| compound | case | method | remark | result |
|---|---|---|---|---|
| the reactant complex of the gas-phase reaction HfCpCl3 + HOSiH2OSiH2OH → Hf(OSiH2OSiH2OH)CpCl2 + HCl | singlet; second reactant: a molecular model of a pair of neighbouring silanols; surface modeled: silica | ωB97X-D3(BJ) | - | H–Cl separation for the bond created by the reaction 2.34 angstrom; H–Cl Mayer BO (bond made in the reaction) 0.06 |
| gas-phase reaction HfCpCl3 + Si(OH)2(OSiH3)2 → Hf(OSi(OH)(OSiH3)2)CpCl2 + HCl | second reactant: a molecular model of a geminal silanol; surface modeled: silica | ωB97X-D3(BJ) | - | length of the newly formed H–Cl bond in the second product 1.28 angstrom; MBO of the newly formed H–Cl bond in product 2 0.99 |
| gas-phase reaction HCl + Si(NH2)(OSiH3)3 → NH3 + SiCl(OSiH3)3 | second reactant: a molecular model of an amino group on oxide; surface modeled: silicon oxynitride | ωB97X-D3(BJ) | - | H–Cl bond distance (reacting bond, first reactant) 1.28 angstrom; H–Cl Mayer bond order in the first reactant (reacting bond) 0.99; second reactant's reacting Si–N bond length 1.70 angstrom; Mayer bond index for the Si-N bond that reacts in the second reactant 1.31; q_Hirshfeld(Si) at the reaction site in reactant 2 0.58 e |
| transition state of the gas-phase reaction HfCp2Cl2 + B(OH)(OSiH3)2 → Hf(OB(OSiH3)2)Cp2Cl + HCl | singlet path; second reactant: a molecular model of boron's hydroxyl; surface modeled: silica | ωB97X-D3(BJ) | - | length of the forming H–Cl bond 1.60 angstrom; Mayer bond order of the developing hydrogen–chlorine bond 0.48 |
| initial complex formed between HfCl4 and HCOOH in the gas phase before protolytic cleavage to Hf(HCOO)Cl3 and HCl | singlet | ωB97X-D3(BJ) | - | H–Cl separation for the bond created by the reaction 2.10 angstrom; H–Cl Mayer BO (bond made in the reaction) 0.14 |
| reactant complex of the gas-phase reaction HfCp2Cl2 + HOSiH2OSiH2OH → Hf(OSiH2OSiH2OH)Cp2Cl + HCl | singlet; second reactant: a molecular model of a pair of neighbouring silanols; surface modeled: silica | ωB97X-D3(BJ) | - | H–Cl separation for the bond created by the reaction 2.30 angstrom; H–Cl Mayer BO (bond made in the reaction) 0.08 |
| gas-phase [SiCl3(CH2CH2CH3)···SiH(OSiH3)3]‡ transition state en route to Si(OSiH3)3(SiCl2(CH2CH2CH3)) + HCl | singlet path; second reactant: a molecular model of a hydride; surface modeled: silica | ωB97X-D3(BJ) | - | length of the forming H–Cl bond 1.75 angstrom; Mayer bond order of the developing hydrogen–chlorine bond 0.29 |
| activated complex in the gas-phase protolytic reaction TaCl5 + (CH3)3CNH2 → Ta((CH3)3CNH)Cl4 + HCl | singlet path | ωB97X-D3(BJ) | - | length of the forming H–Cl bond 1.37 angstrom; Mayer bond order of the developing hydrogen–chlorine bond 0.76 |
| first-order saddle point on the gas-phase protolysis pathway from BCl3 + CH3OH to BCl2OCH3 + HCl | singlet path | ωB97X-D3(BJ) | - | length of the forming H–Cl bond 1.55 angstrom; Mayer bond order of the developing hydrogen–chlorine bond 0.53 |
| the reactant complex of the gas-phase reaction MoO2Cl2 + C6H5OH → MoO2(OC6H5)Cl + HCl | singlet; second reactant: a molecular model of a phenolic hydroxyl; surface modeled: an oxidised carbon mask, or a resist | ωB97X-D3(BJ) | - | H–Cl separation for the bond created by the reaction 2.66 angstrom; H–Cl Mayer BO (bond made in the reaction) 0.00 |
| initial complex formed between MoO2Cl2 and HCOOH in the gas phase before protolytic cleavage to MoO2(HCOO)Cl and HCl | singlet | ωB97X-D3(BJ) | - | H–Cl separation for the bond created by the reaction 4.39 angstrom; H–Cl Mayer BO (bond made in the reaction) 0.00 |
| initial complex formed between RhCl(CO)2 and N2H4 in the gas phase before protolytic cleavage to Rh(NH2NH)(CO)2 and HCl | singlet | ωB97X-D3(BJ) | - | H–Cl separation for the bond created by the reaction 2.62 angstrom; H–Cl Mayer BO (bond made in the reaction) 0.05 |
| first-order saddle point on the gas-phase protolysis pathway from SiHCl3 + HCOOH to SiHCl2OCHO + HCl | singlet path | ωB97X-D3(BJ) | - | length of the forming H–Cl bond 1.91 angstrom; Mayer bond order of the developing hydrogen–chlorine bond 0.23 |
| transition state for MoCl5 + SiH(OSiH3)3 → Mo(Si(OSiH3)3)Cl4 + HCl in the gas phase | doublet path; second reactant: a molecular model of a hydride; surface modeled: silica | ωB97X-D3(BJ) | another of the model's groups binds in the highest saddle, which may lie too low | length of the forming H–Cl bond 1.50 angstrom; Mayer bond order of the developing hydrogen–chlorine bond 0.45 |
| gas-phase silylation TS for WOCl4 + SiH4 → WO(SiH3)Cl3 + HCl | singlet path | ωB97X-V | - | length of the forming H–Cl bond 1.61 angstrom; Mayer bond order of the developing hydrogen–chlorine bond 0.38 |
| initial complex formed between WOCl4 and HCOOH in the gas phase before protolytic cleavage to WO(HCOO)Cl3 and HCl | singlet | ωB97X-D3(BJ) | - | H–Cl separation for the bond created by the reaction 2.15 angstrom; H–Cl Mayer BO (bond made in the reaction) 0.12 |
| transition state for WCl5 + Si(NH2)4 → W(NHSi(NH2)3)Cl4 + HCl in the gas phase | doublet path, step 2 of 2; second reactant: a molecular model of an amino group; surface modeled: silicon nitride | ωB97X-V | another of the model's groups binds in the highest saddle, which may lie too low | H–Cl separation for the bond created by the reaction 1.91 angstrom; H–Cl Mayer BO (bond made in the reaction) 0.31 |
| first-order saddle point on the gas-phase protolysis pathway from SiCl(CH3)3 + HI to SiI(CH3)3 + HCl | singlet path | ωB97X-D3(BJ) | - | length of the forming H–Cl bond 1.38 angstrom; Mayer bond order of the developing hydrogen–chlorine bond 0.70 |
| the reactant complex of the gas-phase protolysis MoCl4 + HCOOH → Mo(HCOO)Cl3 + HCl | triplet | ωB97X-D3(BJ) | - | H–Cl separation for the bond created by the reaction 2.11 angstrom; H–Cl Mayer BO (bond made in the reaction) 0.14 |
| initial complex formed between RhCl(CO)2 and HCOOH in the gas phase before protolytic cleavage to Rh(HCOO)(CO)2 and HCl | singlet | ωB97X-D3(BJ) | - | H–Cl separation for the bond created by the reaction 1.92 angstrom; H–Cl Mayer BO (bond made in the reaction) 0.22 |
| addition reaction MoO2Br2 + HCl → MoO(OH)Br2Cl in the gas phase | - | ωB97X-D3(BJ) | - | distance in the product between the formerly bonded H and Cl atoms 3.64 angstrom; Mayer's bond order for the ruptured hydrogen-chlorine bond in the reaction product 0.00; new Mo–Cl bond length in the product 2.26 angstrom; Mayer bond order (MBO) of the newly formed Mo–Cl bond in the product 1.06; new H–O bond length in the product 0.97 angstrom; Mayer bond order (MBO) of the newly formed H–O bond in the product 0.93 |
| gas-phase silylation TS for NbCl5 + SiHCl3 → Nb(SiCl3)Cl4 + HCl | singlet path | ωB97X-D3(BJ) | - | length of the forming H–Cl bond 1.48 angstrom; Mayer bond order of the developing hydrogen–chlorine bond 0.49 |
| initial complex formed between MoOCl4 and H2O2 in the gas phase before protolytic cleavage to MoO(OOH)Cl3 and HCl | singlet | ωB97X-D3(BJ) | - | H–Cl separation for the bond created by the reaction 2.31 angstrom; H–Cl Mayer BO (bond made in the reaction) 0.07 |
| initial complex formed between RhCl3 and HCOOH in the gas phase before protolytic cleavage to Rh(HCOO)Cl2 and HCl | singlet | ωB97X-D3(BJ) | - | H–Cl separation for the bond created by the reaction 2.11 angstrom; H–Cl Mayer BO (bond made in the reaction) 0.14 |
| first-order saddle point on the gas-phase protolysis pathway from WCl5 + N2H4 to W(NH2NH)Cl4 + HCl | doublet path, step 2 of 2 | ωB97X-D3(BJ) | - | H–Cl separation for the bond created by the reaction 1.63 angstrom; H–Cl Mayer BO (bond made in the reaction) 0.50 |
| gas-phase reaction HCl + Si(OCH3)(OSiH3)3 → CH3OH + SiCl(OSiH3)3 | second reactant: a molecular model of a methoxy group; surface modeled: silica | ωB97X-D3(BJ) | - | H–Cl bond distance (reacting bond, first reactant) 1.28 angstrom; H–Cl Mayer bond order in the first reactant (reacting bond) 0.99; second reactant's reacting Si–O bond length 1.62 angstrom; Mayer bond index for the Si-O bond that reacts in the second reactant 1.24; q_Hirshfeld(Si) at the reaction site in reactant 2 0.6 e |
| pre-reaction complex of the gas-phase reaction SiCl3(CH2CH2CH3) + Si(OH)2(OSiH3)2 → Si(OH)(OSiH3)2(OSiCl2(CH2CH2CH3)) + HCl | singlet; second reactant: a molecular model of a geminal silanol; surface modeled: silica | ωB97X-D3(BJ) | - | H–Cl separation for the bond created by the reaction 2.64 angstrom; H–Cl Mayer BO (bond made in the reaction) 0.03 |
| first-order saddle point on the gas-phase protolysis pathway from MoOCl3 + HI to MoOCl2I + HCl | doublet path | ωB97X-D3(BJ) | - | length of the forming H–Cl bond 1.72 angstrom; Mayer bond order of the developing hydrogen–chlorine bond 0.29 |
| the transition state of the gas-phase silylation InCl3 + SiHCl3 → In(SiCl3)Cl2 + HCl | singlet path | ωB97X-D3(BJ) | - | length of the forming H–Cl bond 1.56 angstrom; Mayer bond order of the developing hydrogen–chlorine bond 0.47 |
| gas-phase silylation TS for RhCl(CO)2 + SiH2Cl2 → Rh(SiHCl2)(CO)2 + HCl | singlet path, step 1 of 2 | ωB97X-D3(BJ) | - | H–Cl separation for the bond created by the reaction 2.55 angstrom; H–Cl Mayer BO (bond made in the reaction) 0.02 |
| the transition state of the gas-phase protolysis WCl5 + HCOOH → W(HCOO)Cl4 + HCl | doublet path | ωB97X-D3(BJ) | - | length of the forming H–Cl bond 1.29 angstrom; Mayer bond order of the developing hydrogen–chlorine bond 0.94 |
| initial complex formed between MoCl5 and CH3OH in the gas phase before protolytic cleavage to Mo(CH3O)Cl4 and HCl | doublet | ωB97X-D3(BJ) | - | H–Cl separation for the bond created by the reaction 2.47 angstrom; H–Cl Mayer BO (bond made in the reaction) 0.03 |